Simulation summary

According to rVV10, Br2ClLu in No. 1 (keeping the InBr2Cl lattice) has a lowest optical phonon frequency at Γ (imaginary shown as negative) of 48.66 cm⁻¹. According to evGW0@r2SCAN, AlAs2B2P in No. 44 (-1% uniaxial deformation along [010]) has a calculated band gap Eg of 1.33 eV. According to GGA-PBEsol, GaGeInTe3 in No. 107 (under biaxial strain of +2% in the (100) plane, other dimensions fixed) has an E_strain of 5.624 meV atom⁻¹ and an average in-plane normal stress (+ tensile, − compressive) of 1.647 GPa. At the r2SCAN+SOC level, GeSeTeY3 in No. 5 shows a calculated band gap Eg of 0.00 eV. At the GGA-PBEsol level, FeIr3 in No. 139 shows an atomic volume of 13.4 A^3/atom. According to optPBE-vdW, HfS4Sr2 in No. 139 (remark: without LO-TO splitting) has a maximum zone-center phonon frequency (no LO-TO splitting) of 383 cm⁻¹. At the r²SCAN level, As2BaCrNi in No. 119 (under biaxial strain of +1.2% in the (100) plane) (remark: doubtful; without LO-TO splitting) shows a maximum zone-center phonon frequency (no LO-TO splitting) of 280 cm⁻¹. At the r²SCAN level, BaMg4Sr in No. 216 shows a near-Fermi-level density of states (DOS, window half-width ≈ 0.2 eV) of 0.855 states/eV per atom, an orientationally averaged unscreened plasma frequency of 3.837 eV and a ⟨ρλ⟩ (orientational average) of 16.18 10⁻¹⁶ Ω m².